First-principles data

## Pb2OSe [C2/c]
DFT-r2SCAN results
shear modulus: 12 GPa
E-modulus: 33 GPa

## Ba5O4 [I4/m]
DFT-r2SCAN results
shear modulus: 28 GPa
E-modulus: 72 GPa

## X2-Y2SiO5
the Bethe-Salpeter equation for an X-ray absorption spectrum (on r2SCAN's bands) results
remark: at one of O's 5 sites
Bethe–Salpeter O 1s photoabsorption cross section at the lowest-energy peak: 2.03 Mb

## ScGaO3 [P63cm]
DFT-r2SCAN results
largest eigenvalue of κ_lat (r2SCAN, phonon BTE, T = 300 K): 13.40 W m-1 K-1

## Nb3Si [I-4]
r2SCAN, from the optical spectrum results
intraband plasma frequency: 1.65 eV

## Li2ZrN2 [P-3m1]
DD-r2SCANH with spin-orbit coupling results
DD-r²SCANH direct–fundamental gap difference Eg,dir − Eg: 0.75 eV

## Sr2Sb2O7 [Imma]
DFT-r2SCAN results
V/N: 14 Å³ per atom

## Ti3Mn2In [P4/mmm]
DFT-r2SCAN results
V/N: 15 Å³ per atom

## C54 TiGe2 [Fddd]
PBEsol with the coupling to phonons results
electronic heat capacity coefficient γel: 3.10 mJ/(mol K²)

## Ba3MoO6 [P21/c]
r2SCAN+U results
magnetic moment: 0.0 μ_B/atom

## PrCr2Si2C [P4/mmm], (001)-oriented surface
DFT-r2SCAN results
γ_surf: 1.6 J/m2

## Li6MgAl2 [Pnnm]
r2SCAN, from the Fermi surface results
average Drude plasma frequency: 4.90 eV

## Sc2GeCl2 [R-3m]
r2SCAN+D4 results
magnetic moment: 0.0 μ_B/atom

## TbZrPt6 [P4/mmm]
DFT-r2SCAN results
shear modulus: 90 GPa
E-modulus: 236 GPa

## RaSb2O6 [Cmcm]
DFT-r2SCAN results
K0: 135 GPa

## Sr4V4O11 [Cmmm]
DFT-r2SCAN results
magnetic moment: 0.0 μ_B/atom

## monoclinic Ag2CO3
a thermal average over PBEsol's bands (fitted to HSE06's) results
conductivity effective mass of holes from the HSE06 band structure: 1.140 m_e

## AgSb4Te7 [P-3m1]
HSE06+D3 results
magnetic moment: 0.0 μ_B/atom

## paraelectric LiNbO3, (01-18)-oriented surface
DFT-r2SCAN results
γ_surf: 0.9 J/m2

## Rb2Pd3Se4 [Fddd]
DFT-HSE06 results
calculated direct gap Eg^dir: 1.79 eV

## ZrFeIr [Imma]
DFT-r2SCAN results
magnetic moment: 0.0 μ_B/atom

## Mg2SnS4 [Pnma]
DFT-r2SCAN results
largest eigenvalue of κ_lat (r2SCAN, phonon BTE, T = 300 K): 3.47 W m-1 K-1

## HfAs [Cmcm]
Meep, on r2SCAN results
wire-grid polarizer extinction ratio at 365 nm: 32.9 dB
wire-grid transmittance T at λ = 365 nm: 64 %

## Hg8Bi [P-1], (010)-oriented surface
r2SCAN+rVV10 results
work function φ: 4.3 eV